{"compound": "α-quartz SiO2(10-10) with 7.6 vicinal silanols per nm²", "system": "etch step (*O)3Si(OH) + HF(g) → (*O)3SiF + H2O(g) (HF replacing OH, with a neighbouring group of the surface as the proton's relay), supercell cross-section 1.31 nm²", "method": "transition-state theory on HSE06-D3(BJ)//r2SCAN+rVV10", "remark": "r2SCAN+rVV10 missed its lab check on barriers; a higher saddle may lie on the way", "log10 of the rate of crossing the barrier in s⁻¹ (from the gas at 1 Torr, per free site, 25 °C)": -16.6, "log10 of the rate of crossing the barrier in s⁻¹ (from the gas at 1 Torr, per free site, 250 °C)": -8.6, "log10 of the rate of crossing the barrier in s⁻¹ (from the gas at 1 Torr, per free site, 600 °C)": -4.3, "log10 of the rate constant of crossing the barrier in s⁻¹ (from the adsorbed state, 25 °C)": -16.6, "log10 of the rate constant of crossing the barrier in s⁻¹ (from the adsorbed state, 250 °C)": -4.2, "log10 of the rate constant of crossing the barrier in s⁻¹ (from the adsorbed state, 600 °C)": 2.5}
{"compound": "unsupported 5-cation-layer HfO2 (211) slab cleaved from the antipolar Pbca phase", "system": "Miller indices referred to a 10.0 × 5.2 × 5.0 Å cell, under +3% biaxial strain, clean surfaces", "method": "r2SCAN+rVV10", "remark": "not checked against measurements", "mean bond length of O bound to 2 cations (at the face with the higher vacuum level) [Å]": 2.00, "mean Bader charge of O bound to 2 cations (at the face with the higher vacuum level) [e]": -1.26, "mean bond length of O bound to 3 cations (at the face with the higher vacuum level) [Å]": 2.18, "mean Bader charge of O bound to 3 cations (at the face with the higher vacuum level) [e]": -1.34, "mean bond length of O bound to 4 cations (at the face with the higher vacuum level) [Å]": 2.21, "mean Bader charge of O bound to 4 cations (at the face with the higher vacuum level) [e]": -1.34}
{"compound": "silicon (Si)", "space_group": "Fd-3m", "system": "interstitial silver atom at an extrinsic-type stacking fault lying in the (111) plane, in the q = +1 charge state", "method": "r2SCAN (VASP)", "Bader charge of Ag (on the lowest site in or beside the fault) [e]": 0.1, "shortest Ag-Si distance (on the lowest site in or beside the fault) [Å]": 2.606, "Bader charge of Ag (far from the fault) [e]": 0.0, "shortest Ag-Si distance (far from the fault) [Å]": 2.494}
{"compound": "cerium-doped o-Hf0.5Zr0.5O2 (Pbcn), dopant content 6.25% of cation sites", "system": "on a (111) polar-phase template at +3% epitaxial strain, in its own energetically favored orientation, one Hf15Zr15Ce2O64 quasirandom configuration", "method": "HSE06 on r2SCAN+rVV10 geometries", "remark": "not checked against measurements", "energy relative to the polar Pca21 film [meV per formula unit]": -3.7}
{"compound": "Y,Ta-codoped polar orthorhombic Hf0.5Zr0.5O2 (Pca2₁) with 12.5% Y and 12.5% Ta on the cation sites", "system": "fully relaxed (zero stress), one Hf12Zr12Y4Ta4O64 SQS realization, single ferroelectric domain, Voigt axes 1 ∥ long lattice vector and 3 ∥ P counted from fluorite", "method": "HSE06", "remark": "not checked against measurements", "piezoelectric constant d33 [pm/V]": -2.0, "piezoelectric constant d31 [pm/V]": -6.7, "piezoelectric constant d32 [pm/V]": -1.8, "piezoelectric constant d15 [pm/V]": -5.0, "piezoelectric constant d24 [pm/V]": 6.8, "piezoelectric constant d33,f of a clamped film (along c) [pm/V]": -4.09}
{"compound": "cubic diamond (carbon)", "system": "cadmium at a substitutional site, energetically preferred configuration in each charge state", "method": "HSE06", "relaxation volume (charge +1, Fermi level at the valence band top) [Å³]": 14.6, "relaxation volume (charge +1, Fermi level at the conduction band bottom) [Å³]": 15.5, "slope of the formation energy with tensile biaxial strain in the (001) plane (charge +1, Fermi level at the valence band top) [meV/%]": -756, "slope of the formation energy with tensile strain under uniaxial stress along [110] (charge +1, Fermi level at the valence band top) [meV/%]": -374}
{"compound": "gaseous V(OiPr)", "system": "name: isopropoxovanadium", "method": "PBE0-D3(BJ)//ωB97X-D3(BJ)", "remark": "the triplet is spin-contaminated, so the true gap may differ much", "electronic energy of the triplet relative to the quintet [eV]": 0.61}
{"compound": "amorphous oxide of In and Zn in the atomic ratio 1:3", "system": "Zn atom (bonded to 3 O; to 4 O without the defect; 2.52 Å from the defect) at an O vacancy (charge +2; the missing O was bonded to 4 Zn; nearest metals Zn at 2.4 Å, Zn at 2.5 Å, Zn at 2.6 Å, Zn at 2.6 Å and Zn at 3.3 Å)", "method": "HSE06 on r2SCAN geometries", "remark": "such values missed their lab check; a learned potential made the glass; includes a lasting rearrangement of the glass", "quadrupole coupling C_Q of ⁶⁷Zn [MHz]": 54.3}
{"compound": "outward diffusion of C at the Si-terminated PtSi(011) surface", "system": "axes b < a < c, 1.3 C atoms/nm², from its most stable site 2.37 to 4.73 Å deep to that up to 2.37 Å deep", "method": "RPBE on rescaled rev-vdW-DF2 geometries", "remark": "not checked against measurements", "overall barrier (without zero-point energy) [eV]": 0.64}
{"compound": "Si dopant at the coincident-lattice interphase boundary between Ru(0001) and body-centred cubic Ta(110)", "system": "A = 0.76 nm² per solute, coincidence lattice of 6:5 surface meshes, azimuthal rotation 19.5°, Ta strained by 0.2% and -1.8%", "method": "RPBE", "remark": "the same calculation in r2SCAN missed its lab check; an idealized interface, with no sites tried inside the Ta; the conductor would break within itself first", "Rice-Wang change in the work of separation per solute atom (negative if embrittling) (solute on the Ta fracture surface) [eV]": 0.19}
{"compound": "w-aluminum nitride", "system": "zinc interstitial, defect charge q = 0, n_def = 1 × 10^20 cm^-3, T = 300 K, RTA solution", "method": "HSE06 (partly with r2SCAN force constants) + T-matrix and Boltzmann transport", "remark": "the same calculation in r2SCAN missed its lab check", "phonon frequency (below which 50% of the heat is carried) [THz]": 3.4, "phonon mean free path (below which 50% of the heat is carried) [nm]": 160}
{"compound": "zb-Al0.67Sc0.33N:Ca,Hf with Ca on 2.08% and Hf on 2.08% of cation sites", "system": "fully relaxed Al30Sc16HfCaN48 supercell, one special quasi-random structure", "method": "r2SCAN+rVV10", "mean Bader charge of Al [e]": 2.48, "mean Bader charge of Sc [e]": 1.86, "mean Bader charge of Ca [e]": 1.41, "mean Bader charge of Hf [e]": 2.30, "mean Bader charge of N [e]": -2.25}